Relaxed structures from a DFT study of Na on Cd's site in CdTe (F-43m)

They can include metastable forms and reference structures, such as a clean host or a free molecule. Learned potentials proposed many of the starting structures, and made any amorphous part.

A periodic cell (Cd127NaTe128, charge -1), relaxed in r2SCAN:
256
Lattice="-13.1149 13.1149 13.1149 13.1149 -13.1149 13.1149 13.1149 13.1149 -13.1149" pbc="T T T"
Cd 13.114 9.836 -9.836
Cd 9.838 13.124 -9.839
Te 11.479 11.48 -8.201
Te 8.197 14.754 -8.194
Cd 6.554 6.559 -6.556
Cd 9.846 9.833 -6.567
Cd 16.383 9.839 -6.567
Cd 6.559 13.115 -6.559
Te 8.192 4.924 -4.914
Te 14.756 4.917 -4.919
Te 4.916 8.194 -4.917
Te 11.478 8.194 -4.92
Te 18.019 8.197 -4.932
Te 8.21 11.475 -4.932
Te 4.921 14.758 -4.924
Cd 6.553 3.282 -3.275
Cd 13.117 3.296 -3.261
Cd 3.268 6.567 -3.265
Cd 9.835 6.559 -3.276
Cd 16.391 6.556 -3.281
Cd 6.574 9.833 -3.296
Cd 13.114 9.836 -3.279
Cd 3.282 13.119 -3.276
Cd 9.837 13.115 -3.281
Cd 6.561 16.397 -3.282
Cd 3.279 19.674 -3.281
Te 4.95 11.481 -1.672
Te 1.641 1.64 -1.638
Te 8.192 1.643 -1.633
Te 14.756 1.638 -1.64
Te 4.915 4.92 -1.637
Te 11.475 4.932 -1.625
Te 18.026 4.914 -1.643
Te 1.641 8.194 -1.623
Te 8.195 8.194 -1.638
Te 14.756 8.199 -1.638
Te 11.472 11.472 -1.637
Te 8.202 14.758 -1.643
Te 4.921 18.039 -1.643
Te 1.636 21.309 -1.638
Cd -0.003 0.009 0.003
Cd 6.554 0.001 0.002
Cd 3.268 3.292 0.01
Cd 9.835 3.281 0.002
Cd 16.391 3.276 -0.001
Cd 22.945 3.28 -0.005
Cd 6.543 6.567 0.01
Cd 13.117 6.567 0.01
Cd 19.674 6.552 -0.004
Cd 9.826 9.838 0.003
Cd 3.287 9.881 -0.01
Cd 0.044 13.124 -0.009
Cd 6.555 13.119 -0.005
Cd 13.112 13.104 0.01
Cd 3.283 16.391 -0.005
Cd 0.002 19.662 0.003
Cd 3.268 22.948 0.01
Te 1.634 -1.634 1.644
Te 21.313 -1.637 1.642
Te -1.638 1.649 1.642
Te 4.916 1.64 1.637
Te 11.478 1.637 1.637
Te 18.018 1.625 1.64
Te 1.641 4.934 1.637
Te 8.195 4.919 1.637
Te 14.756 4.919 1.642
Te 21.278 4.885 1.634
Te 4.901 8.194 1.637
Te 11.47 8.201 1.644
Te 1.703 11.54 1.575
Te 8.185 11.473 1.642
Te 4.95 14.787 1.634
Te 11.473 14.752 1.642
Te 1.636 18.022 1.642
Te -1.636 21.306 1.644
Te 4.916 21.309 1.642
Cd 3.288 13.124 3.234
Cd 6.557 -3.279 3.279
Cd 13.114 -3.279 3.279
Cd 19.671 -3.279 3.279
Cd 3.275 0.009 3.281
Cd 9.846 -0.01 3.276
Cd 16.383 -0.011 3.282
Cd -0.001 3.309 3.279
Cd 6.575 3.261 3.276
Cd 13.114 3.278 3.279
Cd 19.654 3.26 3.282
Cd 3.287 6.547 3.323
Cd 9.826 6.56 3.281
Cd 16.403 6.56 3.276
Na -0.001 9.836 3.279
Cd 6.526 9.836 3.279
Cd 13.114 9.836 3.279
Cd -3.289 13.124 3.324
Cd 9.826 13.112 3.276
Cd -0.001 16.362 3.279
Cd 6.575 16.411 3.281
Cd -3.277 19.662 3.281
Cd 3.275 19.662 3.276
Te 8.198 -4.916 4.92
Te 14.749 -4.914 4.924
Te 4.916 -1.637 4.915
Te 11.479 -1.644 4.923
Te 18.03 -1.643 4.921
Te 1.636 1.65 4.916
Te 8.21 1.625 4.918
Te 14.751 1.637 4.921
Te -1.643 4.934 4.921
Te 4.95 4.885 4.923
Te 11.472 4.919 4.915
Te 18.033 4.919 4.921
Te -4.903 8.194 4.921
Te 8.186 8.199 4.916
Te 14.759 8.201 4.914
Te 4.901 11.478 4.921
Te 11.47 11.471 4.914
Te 1.641 14.738 4.921
Te 8.195 14.753 4.92
Te -1.638 18.022 4.916
Te 4.916 18.032 4.92
Te -4.917 21.309 4.915
Te 1.634 21.306 4.914
Te 1.704 8.131 4.983
Te -1.705 11.541 4.983
Cd -3.27 3.292 6.548
Cd -6.545 6.567 6.548
Cd 13.112 6.567 6.547
Cd 6.543 13.105 6.548
Cd 13.117 13.104 6.547
Cd 3.269 16.38 6.548
Cd 13.111 -6.555 6.568
Cd 9.838 -3.282 6.567
Cd 16.39 -3.276 6.568
Cd 0.002 0.009 6.555
Cd 6.559 -0.002 6.558
Cd 13.117 -0.003 6.567
Cd 3.283 3.28 6.562
Cd 9.837 3.276 6.558
Cd 16.394 3.281 6.556
Cd 0.044 6.547 6.567
Cd 6.555 6.552 6.562
Cd 3.288 9.791 6.567
Cd 9.826 9.833 6.555
Cd -3.289 9.881 6.567
Cd -6.556 13.119 6.563
Cd -0.045 13.125 6.567
Cd -3.284 16.391 6.562
Cd 9.835 16.391 6.555
Cd -0.003 19.662 6.555
Cd 6.555 19.671 6.555
Te 14.756 -8.196 8.198
Te 11.477 -4.916 8.208
Te 1.636 -1.637 8.195
Te 8.197 -1.637 8.198
Te 14.751 -1.642 8.208
Te -1.642 1.64 8.196
Te 4.921 1.633 8.2
Te 11.473 1.638 8.198
Te -4.917 4.92 8.195
Te 1.644 4.885 8.229
Te 8.202 4.914 8.2
Te 14.753 4.932 8.183
Te -8.196 8.194 8.196
Te -1.643 8.194 8.181
Te 4.95 8.191 8.229
Te 11.472 8.199 8.195
Te -4.951 11.481 8.229
Te 1.642 11.478 8.181
Te 8.195 11.477 8.196
Te 11.475 14.74 8.183
Te -1.645 14.787 8.229
Te 4.916 14.752 8.195
Te 8.192 18.029 8.191
Cd 9.831 -6.563 9.838
Cd 6.539 -3.276 9.818
Cd 3.279 -0.002 9.839
Cd 9.845 -0.01 9.849
Cd 6.561 3.274 9.84
Cd 13.112 3.296 9.818
Cd -3.27 6.567 9.823
Cd 3.283 6.552 9.834
Cd 9.837 6.556 9.839
Cd -0.001 9.836 9.805
Cd 13.114 9.836 9.836
Cd -9.839 13.115 9.839
Cd -3.284 13.119 9.834
Cd 3.268 13.105 9.823
Cd 9.835 13.112 9.834
Cd 6.553 16.389 9.832
Cd 13.114 -3.279 9.867
Cd -0.003 3.26 9.854
Cd -6.576 9.833 9.854
Cd 6.575 9.838 9.854
Te 11.469 -8.23 11.443
Te 8.164 -4.924 11.443
Te 14.759 1.671 11.443
Te 4.918 -1.637 11.477
Te 11.472 -1.637 11.492
Te 1.639 1.625 11.489
Te 8.198 1.637 11.477
Te -1.642 4.919 11.474
Te 4.921 4.914 11.481
Te 11.472 4.917 11.477
Te -4.917 8.194 11.475
Te 1.636 8.199 11.464
Te 8.21 8.197 11.489
Te -8.211 11.475 11.49
Te -1.638 11.473 11.465
Te 4.916 11.477 11.474
Te 11.478 11.478 11.477
Te 8.192 14.748 11.472
Cd 13.069 -6.567 13.105
Cd 3.288 -3.282 13.118
Cd 9.826 -3.324 13.105
Cd 6.57 -0.01 13.125
Cd -3.277 3.281 13.114
Cd 3.279 3.276 13.117
Cd 9.845 3.265 13.125
Cd -6.555 6.559 13.114
Cd 0.002 6.56 13.105
Cd 6.559 6.556 13.117
Cd -3.276 9.839 13.105
Cd 3.275 9.833 13.105
Cd 9.846 9.838 13.125
Cd -0.003 13.112 13.105
Cd 6.554 13.112 13.114
Te 11.41 -4.983 14.689
Te -1.636 8.201 14.749
Te 1.634 11.471 14.749
Te 4.928 -4.916 14.757
Te 1.644 -1.644 14.759
Te 8.212 -1.637 14.752
Te 4.918 1.638 14.752
Te 11.472 1.623 14.752
Te -4.905 4.932 14.754
Te 1.636 4.92 14.752
Te 8.197 4.917 14.752
Te 4.915 8.199 14.752
Te -4.917 11.472 14.752
Cd 9.826 -6.568 16.349
Cd 6.588 -3.279 16.394
Cd 3.288 -0.003 16.396
Cd 0 3.278 16.393
Cd 6.539 3.296 16.391
Cd -3.269 6.567 16.396
Cd 3.268 6.567 16.391
Te 4.928 -1.642 18.031
Te 1.641 1.637 18.03
Te 8.163 1.672 18.039
Te -1.637 4.919 18.035
Te 4.903 4.932 18.033
Cd 3.288 -3.276 19.67
Cd 3.276 3.281 19.673
Te 1.641 -1.642 21.31
Te 4.911 1.643 21.316
Cd 0.002 3.26 22.933
